First-principles data

CSi7 (Amm2), P substituting for C, 1 in 4 by GGA-PBE (remark: doubtful: it includes the strain energy of another functional's geometry) -> substitution energy -1.9 eV
In2AlP2As (P3m1, no. 156), Si replacing P (next to 3 Al and 1 In), 1 in 8 by PBE+D3(BJ) (remark: doubtful: it includes the strain energy of another functional's geometry) -> substitution energy 1.8 eV
In7GaTeSe7 (P3m1), Sb substituting for Se (site 4 of 7), 1 in 28 by MACE-MPA-0+D3(BJ) (machine-learned potential) -> substitution energy 1.6 eV
half-Heusler YNiBi (F-43m), Se substituting for Bi, 1 in 8 by GGA-PBEsol -> substitution energy -0.1 eV